Computed values

clean TiN(100) surface, etch step *NH + HBr(g) → Br (on 1 Ti) + *NH-H (HBr splitting its H-Br bond; once the site has reacted with 1 HBr), 1.16 nm² cell by rev-vdW-DF2//r2SCAN+rVV10 (remark: not checked against measurements) → activation barrier (from the adsorbed state) 0.56 eV, transition-state energy (relative to the separated reactants) -0.09 eV, reverse barrier 0.46 eV
α-cristobalite SiO2(101) with 2.4 OSiMe3 and 2.4 OH per nm², surface Si atom (bonded to O and 2 C, and to O of the adsorbate; 1.3 Å below the adsorbate-free surface's top heavy atom) beside reacted CO2 (turned into C2H3O2 (with CH3 from the slab, on Si)), coverage 0.61 per nm² by r2SCAN ΔSCF on r2SCAN+rVV10 geometries (remark: its lab check passed, but had no case like this; one of several forms of this termination; other products may be lower) → core-level Si 2p3/2 binding energy (from the vacuum level of the adsorbate-free surface, calibrated to one measured line) 107.09 eV, core-level Si 2p3/2 binding-energy shift (relative to the substrate's own line) -0.76 eV, initial-state part of the Si 2p3/2 shift (relative to the substrate's own line) -0.58 eV, final-state (screening) part of the Si 2p3/2 shift (relative to the substrate's own line) -0.18 eV
rhodium (Fm-3m, #225), sulfur interstitial, under 1 bar each of H2S and H2, if no compound forms by r2SCAN+rVV10 on rescaled r2SCAN geometries (remark: not checked against measurements) → log10 of the solubility in S atoms per host atom (100 °C) -30.5, log10 of the solubility in S atoms per host atom (400 °C) -18.3, log10 of the solubility in S atoms per host atom (800 °C) -12.5
Sc at the symmetric Σ11 (113)[1-10] tilt GB in face-centered cubic Ir, substituting for Ir, 8.16 solute atoms per nm² by r2SCAN meta-GGA → shortest Sc-Sc distance 2.72 Å, shortest Sc-Ir distance 2.80 Å, Bader charge of the Sc solute 1.56 e, expansion normal to the boundary, relative to the clean one 0.20 Å
SiO₂/Si(001) interface, O atom (bonded to 2 Si at 1.63 to 1.67 Å with an angle of 135°; 2.4 Å from the defect's centre; 0.4 Å into the Si from the interface) at an O vacancy (charge 0; 1.4 Å into the amorphous SiO2 from the interface) in a stack by PBEsol ΔSCF on HSE06 geometries (remark: atoms' shifts narrowly missed their lab check; one small model of the interface; includes this model's interface dipole) → core-level O 1s binding-energy shift (relative to the mean line inside the amorphous SiO2 without the defect) -1.43 eV, initial-state part of the O 1s shift (relative to the mean line inside the amorphous SiO2 without the defect) 0.03 eV, final-state (screening) part of the O 1s shift (relative to the mean line inside the amorphous SiO2 without the defect) -1.46 eV
electron-impact dissociative attachment of CrO₂Cl₂ gas forming CrO₂Cl and Cl⁻ by CCSD(T)//ωB97X-D3(BJ) (remark: not checked against measurements; some of this molecule's thresholds have a large triples correction; spin-contaminated) → thermochemical threshold energy at 0 K -0.09 eV
isolated neutral Cr–Ir diatomic system, lowest electronic state found, classical scattering by the repulsive part of the potential, by centre-of-mass energy by scalar-relativistic r2SCAN (remark: not checked against measurements) → momentum-transfer cross section (at 100 eV) 3.99 Å², momentum-transfer cross section (at 300 eV) 2.65 Å², momentum-transfer cross section (at 1000 eV) 1.55 Å², momentum-transfer cross section (at 3000 eV) 0.852 Å²
fluorinated monoclinic HfO2(001), with 7.6 bridging F per nm², etch step *HfF2 + HF(g) → *HfF2-F + H (on 1 O) (HF splitting its H-F bond), 1.06 nm² cell by HSE06-D3(BJ)//r2SCAN+rVV10 (remark: not checked against measurements; the surface is metastable, as it has a lower form) → reaction energy (from the separated reactants to the product) -1.54 eV
amorphous In-Zn oxide (In:Zn = 1:2), O atom (bonded to 1 In and 2 Zn; 3.40 Å from the defect) at an O vacancy holding one H (charge +1; as H on metal; the missing O was bonded to 2 In and 2 Zn; nearest metals Zn at 2.0 Å, Zn at 2.1 Å, In at 2.1 Å, In at 2.4 Å and Zn at 3.4 Å) by r2SCAN meta-GGA (remark: such values missed their lab check; a learned potential made the glass) → quadrupole coupling C_Q of ¹⁷O 4.91 MHz, field-gradient asymmetry η 0.41
am-InGaZnO₄, O atom (bonded to 1 In and 3 Zn; 3.48 Å from the defect) at an O vacancy holding one H (charge -1; as H on metal; the missing O was bonded to 1 Ga and 2 Zn; nearest metals Zn at 1.9 Å, Ga at 2.0 Å, Zn at 2.1 Å, Ga at 2.6 Å and Zn at 2.9 Å) by LAK on r2SCAN geometries (remark: such values missed their lab check; a learned potential made the glass; metals trap two of the electrons, and in HSE06 such forms are almost never as stable as charge +1; includes a lasting rearrangement of the glass; the sign means little, as η is near 1) → quadrupole coupling C_Q of ¹⁷O 3.04 MHz
polar orthorhombic (Pca21) Hf₀.₂₅Zr₀.₇₅O₂ with Sc on 6.25% of the cation sites and compensating vacancies on 1.56% of the O sites, stress-free, one quasi-random Zr23Hf7Sc2O63 cell by r2SCAN+rVV10 → effective coordination number of O 3.4, mean bond length of O 2.138 Å
one F atom replacing one O atom in amorphous In-Zn oxide (In:Zn atomic ratio 2:1), mean over sites by DD-PBE0 (remark: a learned potential made the glass; not checked against measurements; the sites that gave a value needn't be typical) → reaction energy of filling the O vacancy (negative if favourable) (from ½F2, charge 0 when empty and +1 when filled, Fermi level at the conduction band minimum) -4.42 eV
a-InGaZnO (In:Ga:Zn = 2:2:1), O atom (neighbours Ga at 1.86 Å (which has 4 O), Zn at 2.01 Å (4 O), In at 2.11 Å (6 O)), defect-free, quenched sample 2, 1 eV broadening, energy scale calibrated to ZnO's measured peak by LAK with a full core hole on r2SCAN geometries (remark: not checked against measurements; a learned potential made the glass) → peak cross-section of the O K-edge absorption (1st of 3 peaks) 0.97 Mb, peak cross-section of the O K-edge absorption (2nd of 3 peaks) 0.91 Mb, peak cross-section of the O K-edge absorption (3rd of 3 peaks) 0.71 Mb
CoCl₂(10-14) with one added CoCl₂ unit, reaction Co* + 2 Cl* + 2 pyridine(g) → CoCl2(py)2(g) (py = pyridine) at the added Co atom (originally bonded to 4 Cl), 1.49 nm² cell by r2SCAN+rVV10 (remark: not checked against measurements) → overall reaction energy per atom removed -1.32 eV
beta-Si3N4 (P63/m), Re on Si's site, in its lowest form at each charge by DD-r2SCAN (remark: not checked against measurements) → relaxation volume (charge 0) 7.9 Å³
Hf₀.₅Zr₀.₅O₂:Ce (Pca2₁, Ce on 6.25% of cation sites), (111) film at +3% biaxial strain, one quasi-random Hf15Zr15Ce2O64 cell, uniform polarization reversal with oxygen crossing the cation planes, through Pbcm by r2SCAN meta-GGA (remark: not checked against measurements) → switching barrier 181.7 meV per formula unit, energy of the reversed state relative to the start, with the dopants left in place -10.6 meV per formula unit, spontaneous polarization (half the charge switched along c) 78.9 μC/cm²
fcc-Al(111)/bcc-Ta(110) (4 ML)/fcc-Al(111) junction, listed from the bottom up, matched at 6:5:6 surface cells, strained by up to 3.1%, each crystal's close-packed rows turned from the last one's by 19° then 19°, the two leads twinned by GGA-PBEsol (remark: the same calculation in r2SCAN missed its lab check; an idealized interface) → work of adhesion (between the Ta and the upper Al) 3.51 J/m²
gas-phase dissociation SnMeI → SnI + CH3 by B2GP-PLYP-D3(BJ)//ωB97X-D3(BJ) (remark: not checked against measurements) → bond dissociation energy at 0 K 2.25 eV
HZO (Pc, #7), complex formed by an oxygen self-interstitial and an oxygen self-interstitial, polar orthorhombic phase, Hf and Zr in alternate (001) planes, charge -1, spin 1/2, about C1 symmetry, nucleus: O with 1 Zr at 2.06 Å and 2 Hf at 2.07 to 2.18 Å, 2.55 Å from the atom with the most spin by HSE06 hybrid DFT (remark: this charge is never the stable one) → principal ¹⁷O hyperfine value (smallest in size) -0.57 MHz, principal ¹⁷O hyperfine value (middle in size) -0.65 MHz, principal ¹⁷O hyperfine value (largest in size) -14.3 MHz, core-polarization part of the isotropic ¹⁷O hyperfine coupling 3.64 MHz
gas-phase ion-pair formation e⁻ + Et2O → CH3CH2OCH2⁺ + CH3⁻ + e⁻, parent molecule: diethyl ether by ωB97M-V//ωB97X-D3(BJ) (remark: not checked against measurements) → thermochemical threshold energy at 0 K 10.36 eV
amorphous Al₂O₃ film surface with an areal OH density of 7.2/nm², reaction Mo(cht)(CO)3 → Mo(cht)(CO)2* + CO (Mo(cht)(CO)3 = tricarbonyl(cycloheptatriene)molybdenum) at a full inhibitor layer of acetic acid (bound by AcOH + OH* → C2H3O2* + H2O; 5.4 per nm²), 1.11 nm² cell, gas at 10 Pa by transition-state theory on rev-vdW-DF2//r2SCAN+rVV10 (remark: not checked against measurements; a surface atom is drawn up, over an unknown barrier; from a constrained structure, not a true saddle; one patch of a glass that a learned potential made; the reference layer relaxed to a lower form; the slab has a lower form; with estimated vibrations) → log10 of the rate constant of the reaction from the adsorbed state in s⁻¹ (250 °C) -24.5
the gas-phase reaction Te(NEtMe)2 → Te(NHMe)(NEtMe) + C2H4 by ωB97M(2)//PBE0-D3(BJ) (remark: not checked against measurements) → activation enthalpy at 298 K (one step) 267.1 kJ/mol
silicon (Fd-3m, #227), in shear on (110) along [1-10], other stresses relaxed by r2SCAN meta-GGA (remark: not checked against measurements) → engineering shear strain at the peak stress 35 %
bare Ru(0001) slab, reaction HBpin → C6H12BO2* + H* (by C-H scission; HBpin = pinacolborane), 1.01 nm² cell by optB88-vdW//r2SCAN+rVV10 (remark: r2SCAN+rVV10 missed its lab check on barriers; other bonds change too) → transition-state energy (relative to the separated reactants) -0.79 eV, largest barrier from a minimum on the path itself 0.67 eV